First-principles data

Compound  Space group  Method  Result
TlInSn2Cl8  P-1  r²SCAN+rVV10  average partial charge on thallium by Bader partitioning 0.78 e; average partial charge on indium by Bader partitioning 1.73 e; average partial charge on tin by Bader partitioning 1.35 e; average partial charge on chlorine by Bader partitioning -0.65 e
SnAg6Te4  Fmm2  r²SCAN+rVV10  average partial charge on silver by Bader partitioning 0.16 e; average partial charge on tin by Bader partitioning 0.69 e; average partial charge on tellurium by Bader partitioning -0.41 e
BiNbTi2  P4/mmm  r²SCAN  average partial charge on titanium by Bader partitioning 0.84 e; average partial charge on niobium by Bader partitioning -0.35 e; average partial charge on bismuth by Bader partitioning -1.33 e
KIn2AcI6  R3  r²SCAN+rVV10  average partial charge on potassium by Bader partitioning 0.84 e; average partial charge on indium by Bader partitioning 0.65 e; average partial charge on actinium by Bader partitioning 2.05 e; average partial charge on iodine by Bader partitioning -0.70 e
PbPt  P6_3/mmc  r²SCAN  average partial charge on platinum by Bader partitioning -0.68 e; average partial charge on lead by Bader partitioning 0.68 e
CH5O3P  P2_1/c  r²SCAN+rVV10  average partial charge on carbon by Bader partitioning -0.79 e; average partial charge on hydrogen by Bader partitioning 0.32 e; average partial charge on phosphorus by Bader partitioning 3.68 e; average partial charge on oxygen by Bader partitioning -1.49 e
Nb3SBr7  P3m1  r²SCAN+rVV10  average partial charge on niobium by Bader partitioning 1.54 e; average partial charge on sulfur by Bader partitioning -0.87 e; average partial charge on bromine by Bader partitioning -0.54 e
PtRh3Ba2Sb4  P-4m2  r²SCAN  average partial charge on barium by Bader partitioning 1.28 e; average partial charge on rhodium by Bader partitioning -0.70 e; average partial charge on platinum by Bader partitioning -0.89 e; average partial charge on antimony by Bader partitioning 0.11 e
RuSc2B6  Pbam  r²SCAN  average partial charge on scandium by Bader partitioning 1.67 e; average partial charge on ruthenium by Bader partitioning -0.03 e; average partial charge on boron by Bader partitioning -0.55 e
HoMn2O5  Pbam  r²SCAN+U  average partial charge on holmium by Bader partitioning 2.24 e; average partial charge on manganese by Bader partitioning 1.91 e; average partial charge on oxygen by Bader partitioning -1.21 e
Zn3CuBa  Cmcm  r²SCAN  average partial charge on barium by Bader partitioning 1.05 e; average partial charge on copper by Bader partitioning -0.34 e; average partial charge on zinc by Bader partitioning -0.24 e
Al5Mg  P-6m2  r²SCAN  average partial charge on magnesium by Bader partitioning 1.39 e; average partial charge on aluminum by Bader partitioning -0.28 e
Pd3Fe  I4/mmm  r²SCAN  average partial charge on iron by Bader partitioning 0.83 e; average partial charge on palladium by Bader partitioning -0.28 e
Zr2Hf3As2  C2/m  r²SCAN  average partial charge on hafnium by Bader partitioning 0.57 e; average partial charge on zirconium by Bader partitioning 1.03 e; average partial charge on arsenic by Bader partitioning -1.88 e
Ni3Ti4  R-3  r²SCAN  average partial charge on titanium by Bader partitioning 1.05 e; average partial charge on nickel by Bader partitioning -1.40 e
La3NiAlS7  P63  r²SCAN  average partial charge on lanthanum by Bader partitioning 1.96 e; average partial charge on nickel by Bader partitioning 0.83 e; average partial charge on aluminum by Bader partitioning 2.35 e; average partial charge on sulfur by Bader partitioning -1.30 e
PaCrYO6  P312  r²SCAN  average partial charge on yttrium by Bader partitioning 2.23 e; average partial charge on chromium by Bader partitioning 2.06 e; average partial charge on protactinium by Bader partitioning 3.02 e; average partial charge on oxygen by Bader partitioning -1.22 e
HfRhZn11  C2/m  r²SCAN  average partial charge on hafnium by Bader partitioning 1.53 e; average partial charge on rhodium by Bader partitioning -0.97 e; average partial charge on zinc by Bader partitioning -0.05 e
Mg6Sr6Ba  Immm  r²SCAN  average partial charge on barium by Bader partitioning 0.85 e; average partial charge on strontium by Bader partitioning 1.00 e; average partial charge on magnesium by Bader partitioning -1.14 e
C15H19NO4S  P21  r²SCAN+rVV10  average partial charge on carbon by Bader partitioning 0.30 e; average partial charge on hydrogen by Bader partitioning 0.08 e; average partial charge on oxygen by Bader partitioning -1.23 e; average partial charge on nitrogen by Bader partitioning -1.23 e; average partial charge on sulfur by Bader partitioning 0.01 e
PaRhTe2  P2_1/m  r²SCAN+rVV10  average partial charge on rhodium by Bader partitioning -0.72 e; average partial charge on protactinium by Bader partitioning 1.76 e; average partial charge on tellurium by Bader partitioning -0.52 e
NiMg14CaO16  Pmmm  r²SCAN+U  average partial charge on calcium by Bader partitioning 1.47 e; average partial charge on magnesium by Bader partitioning 1.74 e; average partial charge on nickel by Bader partitioning 1.25 e; average partial charge on oxygen by Bader partitioning -1.70 e
Zr4Fe  I4/m  r²SCAN  average partial charge on zirconium by Bader partitioning 0.40 e; average partial charge on iron by Bader partitioning -1.61 e
WSe4At  P-1  r²SCAN+rVV10  average partial charge on tungsten by Bader partitioning 1.34 e; average partial charge on selenium by Bader partitioning -0.29 e; average partial charge on astatine by Bader partitioning -0.20 e
GaInCu2Te4  I-4  r²SCAN+rVV10  average partial charge on copper by Bader partitioning 0.21 e; average partial charge on indium by Bader partitioning 0.79 e; average partial charge on gallium by Bader partitioning 0.68 e; average partial charge on tellurium by Bader partitioning -0.47 e
RhPt2Sb  P4/mmm  r²SCAN  average partial charge on platinum by Bader partitioning -0.43 e; average partial charge on rhodium by Bader partitioning -0.11 e; average partial charge on antimony by Bader partitioning 0.97 e
PtRhYLa  Amm2  r²SCAN  average partial charge on lanthanum by Bader partitioning 1.39 e; average partial charge on yttrium by Bader partitioning 1.66 e; average partial charge on rhodium by Bader partitioning -1.42 e; average partial charge on platinum by Bader partitioning -1.63 e
Ru5MoNb2B2  P4/mbm  r²SCAN  average partial charge on niobium by Bader partitioning 1.33 e; average partial charge on molybdenum by Bader partitioning 0.65 e; average partial charge on ruthenium by Bader partitioning -0.56 e; average partial charge on boron by Bader partitioning -0.26 e
Ba8Cr3N8  C2/m  r²SCAN  average partial charge on barium by Bader partitioning 1.30 e; average partial charge on chromium by Bader partitioning 0.79 e; average partial charge on nitrogen by Bader partitioning -1.59 e
FeCu5Cl12  P-1  r²SCAN+U+rVV10  average partial charge on copper by Bader partitioning 1.01 e; average partial charge on iron by Bader partitioning 1.36 e; average partial charge on chlorine by Bader partitioning -0.53 e
Cs2AsH  Cmcm  r²SCAN+rVV10  average partial charge on cesium by Bader partitioning 0.72 e; average partial charge on arsenic by Bader partitioning -1.04 e; average partial charge on hydrogen by Bader partitioning -0.39 e
3R-WSe2  -  r²SCAN+rVV10  average partial charge on tungsten by Bader partitioning 1.17 e; average partial charge on selenium by Bader partitioning -0.59 e